Computed values

compound; symmetry; case; functional; calculated bandgap energy [eV]; experiment
RbZnP; No. 187; -; DSH; 1.50; -
La₇In; No. 225; uniaxial strain ∥ [110]: +4.5%, transverse dimensions constant; r2SCAN; 0.00; -
LiFeF4; Cmmm; +0.8% uniaxial strain along [100]; HSE06; 4.59; -
SrCu2O2; I41/amd; -; DSH; 4.04; band gap = 3.3 eV (tetragonal, direct)